Simulation summary

amorphous SiO2 with 4.1 Si-CH3 per nm², etch step (*O)3Si(CH3) + HF(g) + NH3(g) → (*O)2SiF(CH3) + *OH + NH3(g) (HF breaking the Si-O back bond, with NH3 as the proton's relay), at the Si that starts bonded to O at 1.62, O at 1.64, O at 1.67 and C at 1.85 Å, whose 1.62 Å bond breaks, 1.45 nm² cell by HSE06-D3(BJ)//r²SCAN+rVV10 (remark: r2SCAN+rVV10 missed its lab check on barriers; a better way to the gas may need less; may include the release of crowding strain; one patch of a glass that a learned potential made; one site of one small amorphous model) => overall barrier height (greatest energy of any state above any preceding one, desorption steps included) 0.99 eV
interstitial O in amorphous Ga-Zn oxide (Ga:Zn = 5:1), at a site where it rests at charge 0 as a peroxide ion, with O bonded to Ga at 2.00 Å, Zn at 2.32 Å, and O bonded to Ga at 1.89 Å, Ga at 1.93 Å, Fermi level at the conduction band minimum, against ½O2 by HISS (remark: a learned potential made the glass; not checked against measurements, and a related check on crystals missed; a single hole may be bound too weakly; one site in one model) => defect formation energy E^f[X^q] for q = -1 -0.26 eV
Co [P63/mmc, #194], isolated [2-1-10] nanowire with a diameter of 0.87 nm, made, 14 atoms in one repeat length by GGA-PBEsol (remark: this method missed its lab check on elements' work functions) => Φ 4.64 eV
gas-phase reaction [Sr(NMe2)2]2 → 2 Sr(NMe2)2 by a collision-limit estimate on r²SCAN-D4//PBE0-D3(BJ) (remark: not checked against measurements) => upper bound on log10(k∞/s⁻¹) at 200 °C -8.7, upper bound on log10(k∞/s⁻¹) at 300 °C -3.9, upper bound on log10(k∞/s⁻¹) at 400 °C -0.5
Ta5N6 [P63/mcm, #193] by optB88-vdW//rev-vdW-DF2 (remark: not checked against measurements) => formation energy -1.3 eV atom⁻¹
amorphous In-Ga-Zn oxide (In:Ga:Zn = 2:1:1), O atom (bonded to 1 In, 1 Ga and 1 Zn; 3.27 Å from the defect) at interstitial H (charge -1; as H on metal; nearest metals Zn at 1.6 Å, Ga at 1.8 Å, In at 3.0 Å, In at 3.2 Å and Zn at 3.3 Å) by r²SCAN (remark: not checked against measurements; a learned potential made the glass; usually not the lowest form at this charge; without the cell's charged background, about 0.2 eV higher per unit of positive charge; with the core hole its sign may differ) => O 1s BE shift (initial state only) vs. mean O BE of the defect-free film -0.06 eV, initial-state O 1s core-level shift (CLS) from the same atom's binding energy in the pristine structure -0.21 eV
the gas-phase abstraction HfCl4 + CH3 → HfCl3 + CH3Cl by CCSD(T)//ωB97X-D3(BJ) (remark: the same calculation in ωB97M-V missed its lab check on activation energies; the saddle lies below the separated products; strong spin-orbit coupling is left out; its basis overbinds saddles with such heavy atoms, so the barrier is probably too low) => enthalpic barrier at 298 K from infinitely separated reactants along the doublet reaction path 127.2 kJ/mol
gas-phase dissociative electron attachment e⁻ + BCl(OiPr) → BCl + OiPr⁻ by PBE0-D3(BJ)//ωB97X-D3(BJ) (remark: not checked against measurements) => thermodynamic threshold (T = 0 K) 2.75 eV
bare ruthenium(0001), reaction RuCpEt(CO)2 → Ru(C5H5)Et(CO)* + CO* (RuCpEt(CO)2 = dicarbonyl(cyclopentadienyl)(ethyl)ruthenium) at a full inhibitor layer of (dimethylamino)trimethylsilane (bound by SiMe3(NMe2) → SiC5H14N* + ½ H2; 1.9 per nm²), less one molecule per cell,, cell footprint 1.57 nm² by optB88-vdW//r²SCAN+rVV10 (remark: not checked against measurements) => apparent activation energy relative to the separated reactants -2.34 eV, transition-state energy relative to the adsorbed state 0.48 eV, TS energy on the inhibited surface relative to that on the uninhibited surface, each at its best site 0.22 eV, E(adsorbed products) − E(separated reactants) -2.89 eV
the gas-phase dissociative electron attachment e⁻ + GeCl2(OH) → GeCl(OH) + Cl⁻ by ωB97M-V//ωB97X-D3(BJ) (remark: not checked against measurements) => thermodynamic threshold (T = 0 K) -1.82 eV
vacancy-compensated Ti-doped rocksalt GaN (Ti on 12.5% and vacancies on 4.17% of all cation sites), stress-free, Ga40Ti6N48 SQS supercell, one configuration by r²SCAN+rVV10 => crystal volume per cation-sublattice site 18.74 Å^3
C2H2* dissociation to 2 CH* on Rh(111) pre-covered with 4.0 I atoms/nm², 1.01 nm² of surface per periodic cell by harmonic transition-state theory on optB88-vdW//rev-vdW-DF2 (remark: the same calculation in rev-vdW-DF2 missed its lab check on clean surfaces' barriers; any barrier to entering the layer is left out; only an estimate, as no saddle converged) => log10 of the unblocked reaction probability per gas-surface encounter at 300 °C (no blocking by the layer) 0.0
aqueous [Co(C2H8N2)2(H2O)2]²⁺, octahedral, quartet, ligand bound by 4 amine N; ligand, in any protonation state: ethylenediamine by B3LYP-D4/C-PCM with no outer waters => shortest bond length from Co to the ligand's amine N 2.157 Å, longest bond length from Co to the ligand's amine N 2.168 Å, bond length R(Co–OH₂) 2.201 Å
Al solute at the Σ5(210)[001] STGB in fcc Cu, one impurity atom per 0.86 nm² by r²SCAN (remark: only its sign was checked against measurements) => Rice-Wang ΔW_sep per solute, no solute migration to a better surface site after cleavage (< 0 embrittling) 0.14 eV, ΔW_sep per unit area, no solute redistribution after cleavage 0.03 J m⁻²
Pmn21-HfO2 (polar orthorhombic) as a freestanding (011) slab 5 cation layers thick, indexed on a 3.4 × 5.1 × 3.8 Å cell, in-plane lattice relaxed, with areas as cut, bare, faces named by its polarization as cut by r²SCAN+rVV10 (remark: not checked against measurements; the film left that phase as it relaxed, and what it became depends on the search) => mean nearest-neighbor cation–anion distance in cation layer 1 from the polarization's positive face 2.100 Å, mean nearest-neighbor cation–anion distance in cation layer 2 from the polarization's positive face 2.119 Å, mean nearest-neighbor cation–anion distance in cation layer 3 from the polarization's positive face 2.119 Å, mean nearest-neighbor cation–anion distance in cation layer 4 from the polarization's positive face 2.119 Å, mean nearest-neighbor cation–anion distance in cation layer 5 from the polarization's positive face 2.100 Å
wurtzite ZnO [P63mc, #186], zinc vacancy, charge +1, spin 3/2, about C3v symmetry, nucleus: O with 3 Zn at 1.91 Å, 3.41 Å from the atom with the most spin by HSE => isotropic ¹⁷O HFCC -6.78 MHz, b(¹⁷O) in A∥ = a + 2b -5.59 MHz, ¹⁷O C_Q 1.07 MHz, asymmetry parameter of the electric-field-gradient (EFG) tensor 0.00, integrated spin magnetization in the atom's Voronoi volume 0.116 electrons, s contribution to the site's PAW-sphere spin magnetisation 0.003 electrons
amorphous InGaZnO4 (cooled at 270 K/ps), O atom (neighbours Ga at 1.88 Å (which has 4 O), In at 2.18 Å (6 O), In at 2.26 Å (5 O), In at 2.29 Å (5 O); 2.72 Å from the defect) at an O vacancy (charge 0; the missing O was bonded to 2 In and 2 Zn; nearest metals Zn at 1.5 Å, Zn at 1.9 Å, In at 1.9 Å, In at 2.4 Å and Ga at 3.5 Å) by HSE06 ΔSCF on r²SCAN geometries (remark: not checked against measurements; a learned potential made the glass) => O 1s BE shift vs. mean O BE of the defect-free film 0.06 eV
reaction AlH(Cp)* → AlH* + (Cp)* on Al-terminated θ-CuAl2(001) by optB88-vdW//rev-vdW-DF2 (remark: the same calculation in rev-vdW-DF2 missed its lab check) => activation energy (E_a) relative to the adsorbed reactant state 0.30 eV
gaseous LuCl3⁺, doublet, cation of: lutetium trichloride by ωB97X-D3(BJ) => zero-point energy 0.084 eV
gaseous HfCl(NH2)2, name: diamidochlorohafnium by binary-encounter-Bethe (BEB) theory on Hartree-Fock orbitals with an ωB97M-V threshold (remark: not checked against measurements; Hartree-Fock's electronic state may differ from DFT's) => electron-impact total ionization cross section (TICS) at 8 eV 0.305 Å², electron-impact total ionization cross section (TICS) at 10 eV 0.711 Å², electron-impact total ionization cross section (TICS) at 12 eV 1.23 Å², electron-impact total ionization cross section (TICS) at 15 eV 2.85 Å², electron-impact total ionization cross section (TICS) at 20 eV 5.75 Å², electron-impact total ionization cross section (TICS) at 30 eV 9.46 Å²
wurtzite CdS [P63mc], C on S's site by r²SCAN+rVV10 with HSE06 band edges (remark: a charge may not be stable; a further charge may be stable) => lowest thermodynamically stable charge state -2 e
amorphous Al2O3 with 7.2 OH per nm², reaction OH* + triazole → C2H2N3* + H2O (triazole = 1,2,4-triazole), 1.11 nm² cell, gas at 10 Pa by transition-state theory on optB88-vdW//r²SCAN+rVV10 (remark: r2SCAN+rVV10 missed its lab check on sticking probabilities; a lower path may exist; one patch of a glass that a learned potential made; other bonds change too; the slab has a lower form) => log10(k_rev/s⁻¹) at 250 °C 11.7, log10 of the reaction probability per surface collision at 250 °C -4.4
Sr-doped polar orthorhombic HfO2 (Pca2₁) with Sr on 6.25% of cation sites and charge-compensating vacancies on 3.12% of O sites, mechanically free, single Hf30Sr2O62 SQS, monodomain, long axis as 1, polarization as 3, sign of P taken from the fluorite reference by GGA-PBEsol (remark: not checked against measurements) => elastic stiffness C11 348 GPa, elastic stiffness C22 345 GPa, elastic stiffness C33 351 GPa, elastic stiffness C23 116 GPa, elastic stiffness C13 111 GPa, elastic stiffness C12 136 GPa
SiHCl2 adsorbed on Si-terminated C54-TiSi2(111) precovered with 8.8 Si per nm², 1.36 nm² cell by rev-vdW-DF2 => shortest adsorbate-surface Si-Si bond length 2.33 Å, length of the longest Cl-Si bond within the adsorbed species 2.07 Å, internal Si-H bond length of the adsorbate 1.49 Å
body-centered cubic Mo, substitutional lithium dopant by GGA-PBEsol (remark: this method missed its lab check) => V_rel -2.9 Å^3, strain derivative of the formation energy under tensile biaxial strain in the (110) plane 55 meV/%, formation energy change per unit tensile strain under [100] uniaxial stress 24 meV/%
acid hydrolysis of the Si–N bond in the SiCN cluster model Si(NH2)3-N(CH3)SiH3 by aqueous H3O⁺, microsolvated by 3 extra waters, 1 mol/L etchant, associative route by r²SCAN-D4/SMD//B3LYP-D4 (remark: this method missed its lab check) => Gibbs energy of the seventh transition state relative to the separated reactants (Si-N breaks, 25 °C) -61.4 kJ/mol, G(product complex) − G(separated reactants) at 25 °C -148.2 kJ/mol
an isolated pair of neutral Ga and Mo atoms, lowest electronic state found, relative to the separate atoms by scalar-relativistic PBE0 (remark: not checked against measurements) => interatomic potential energy U(r) at r = 2.2 Å -0.390 eV, interatomic potential energy U(r) at r = 2.4 Å -0.843 eV
electron-induced ion-pair dissociation of gaseous BH2(PH3) into PH3⁺ and BH2⁻ by CCSD(T)//ωB97X-D3(BJ) (remark: not checked against measurements; a ground state's spin is unsure) => thermodynamic threshold (T = 0 K) 11.02 eV
alpha-Ge, magnesium interstitial, in the lowest-energy configuration along its migration path by HSE (remark: the same calculation in r2SCAN missed its lab check) => defect relaxation volume in charge state +2 at E_F = E_VBM 19.0 Å^3, ΔV_rel (q = +2, E_F = E_C) 35.2 Å^3
the gas-phase dissociative ionization e⁻ + RhH → Rh⁺ + H + 2 e⁻ by CCSD(T)//ωB97X-D3(BJ) (remark: not checked against measurements; an atom's spin-orbit lowering may be too small) => thermodynamic threshold (T = 0 K) 10.32 eV
Pca2_1 Hf0.5Zr0.5O2 (011) slab in vacuum (8 cation layers), c-axis polarization, plane-by-plane Hf/Zr alternation, 1 extra F⁻ on the + surface and as many extra H⁺ on the − surface per 37 Å² cell by one-shot HSE06 on r²SCAN+rVV10 orbitals and geometries (remark: not checked against measurements; rough, as the bare film leaves this phase) => total-energy change per pair of compensating surface charges, relative to the bare film, with HF consumed (negative if favored) -1.373 eV
bare RuAl(110), N atom (bonded to 2 C and Si) of intact adsorbed SiH3(NEt2), coverage 1.00 per nm² by RPBE ΔSCF on r²SCAN+rVV10 geometries (remark: its lab check passed, but had no case like this; at best metastable, as a reacted form is lower) => binding energy E_b of the nitrogen 1s level with respect to the Fermi energy after calibration to one experimental line 398.63 eV